Th5N4H8 (space group C2/m) | r2SCAN | density 8.95 g/cm³ | cohesive energy 5.14 eV/atom
RhCuAl$_{2}$ (space group Cmme) | r2SCAN | density 6.95 g/cm³ | energy above competing phases -39 meV/atom | cohesive energy 4.88 eV/atom | states at Fermi level 0.08 per eV per atom
scheelite-type SrZnF$_{4}$ | r2SCAN | density 4.41 g/cm³ | energy above competing phases 17 meV/atom | cohesive energy 4.53 eV/atom
Be$_{11}$NiSe$_{12}$ (space group Fdd2) | HSEsol | density 5.26 g/cm³ | energy above competing phases 461 meV/atom
AlB2-type LuB$_{2}$ | r2SCAN | density 9.79 g/cm³ | energy above competing phases -170 meV/atom | cohesive energy 6.34 eV/atom | states at Fermi level 0.26 per eV per atom [observed: density 9.76 g/cm³ (hexagonal)]
La$_{2}$CoHfO$_{6}$ (space group P2$_{1}$/c) | r²SCAN+U | density 7.65 g/cm³ | energy above competing phases 2 meV/atom
Ba$_{2}$La$_{2}$Si$_{2}$O$_{9}$ (space group P2$_{1}$/c) | r2SCAN | density 5.04 g/cm³ | energy above competing phases 29 meV/atom | cohesive energy 6.53 eV/atom
Ba3AlO3NH2 (space group Pnma) | r²SCAN+rVV10 | density 5.18 g/cm³ | energy above competing phases 38 meV/atom | cohesive energy 4.96 eV/atom